rev-vdW-DF2 predicts that the reaction CCHCO* → CCHC* + O* on Ir(100) (remark: not checked against measurements) has a reaction energy for separately adsorbed reactants and products of 0.72 eV.